Calculated properties

formula	symmetry	case	method	remark	result
AgAl₃ (1 0 0)	Pmmn	8.7 Å film	r²SCAN	-	average nearest-neighbor distance 2.714 Å; extent of the slab's atomic coordinates along the surface normal 7.282 Å; minimum nearest-neighbour distance 2.660 Å
MnSn₂O₂Cl₂	C2/m	sheet, 2 layers	r2SCAN+rVV10	not the ground state	average nearest-neighbor distance 2.249 Å; vertical distance between the top and bottom atoms 10.03 Å; avg. interlayer spacing 6.475 Å
SrLaCuSe₃ (0 1 0)	P2₁/m	4.1 Å film	HSE06	-	average nearest-neighbor distance 2.649 Å; extent of the slab's atomic coordinates along the surface normal 3.464 Å; minimum nearest-neighbour distance 2.408 Å
NiAu₂Sb₆ (112̄0)	P3̄1m	6.8 Å film	r²SCAN	-	average nearest-neighbor distance 2.575 Å; extent of the slab's atomic coordinates along the surface normal 5.890 Å; minimum nearest-neighbour distance 2.466 Å
Mg2GeSe4	I-42m	(101) surface, 15.7 Å film	HSE06	-	average nearest-neighbor distance 2.404 Å; extent of the slab's atomic coordinates along the surface normal 14.53 Å; minimum nearest-neighbour distance 2.290 Å
Mg₂ZrIr₃ (0 1 0)	Cmmm	13.4 Å film	r²SCAN	-	average nearest-neighbor distance 2.670 Å; extent of the slab's atomic coordinates along the surface normal 11.68 Å; minimum nearest-neighbour distance 2.607 Å
TaW₂Mo (1 1 0)	F4̄3m	4.5 Å film	r²SCAN	-	average nearest-neighbor distance 2.606 Å; extent of the slab's atomic coordinates along the surface normal 2.338 Å; minimum nearest-neighbour distance 2.575 Å
Pt8Pd	I4/mmm	(110) surface, 11.7 Å film	r²SCAN	-	average nearest-neighbor distance 2.748 Å; extent of the slab's atomic coordinates along the surface normal 9.707 Å; minimum nearest-neighbour distance 2.735 Å
TiWNi₂Si₂ (0 1 0)	P2₁/m	7.2 Å film	r²SCAN	-	average nearest-neighbor distance 2.338 Å; extent of the slab's atomic coordinates along the surface normal 5.801 Å; minimum nearest-neighbour distance 2.198 Å
BaPdS₂	-	(110) film, about 11 Å thick, with Ca for the outermost Ba	PBEsol	-	average nearest-neighbor distance 2.489 Å; vertical distance between the top and bottom atoms 9.299 Å; nearest-neighbour distance from a substitution site to the rest of the slab 2.736 Å
SrPtZn (112̄0)	P6₃/mmc	8.7 Å film	r²SCAN	-	average nearest-neighbor distance 2.704 Å; extent of the slab's atomic coordinates along the surface normal 6.716 Å; minimum nearest-neighbour distance 2.458 Å
Hf₄NbN₅ (0 0 1)	I4/m	9.0 Å film	r²SCAN	-	average nearest-neighbor distance 2.207 Å; extent of the slab's atomic coordinates along the surface normal 7.261 Å; minimum nearest-neighbour distance 2.169 Å
eta-Mn3N2	I4/mmm	(110) surface, 4.0 Å film	r²SCAN	not the ground state	average nearest-neighbor distance 1.991 Å; extent of the slab's atomic coordinates along the surface normal 2.236 Å; minimum nearest-neighbour distance 1.949 Å
Ir₂Co₂NiAl₅	-	(110) film, about 8 Å thick ({101} on the underlying tetragonal axes), with Si for the outermost Al	PBEsol	-	average nearest-neighbor distance 2.383 Å; vertical distance between the top and bottom atoms 7.058 Å; nearest-neighbour distance from a substitution site to the rest of the slab 2.178 Å
Mg₂ZrO₄ (0 1 0)	C2/m	5.0 Å film	HSE06	-	average nearest-neighbor distance 1.922 Å; extent of the slab's atomic coordinates along the surface normal 3.638 Å; minimum nearest-neighbour distance 1.866 Å
PbCdOCl₂ (0 1 0)	P2₁/c	12.0 Å film	HSE06	-	average nearest-neighbor distance 2.349 Å; extent of the slab's atomic coordinates along the surface normal 12.04 Å; minimum nearest-neighbour distance 2.209 Å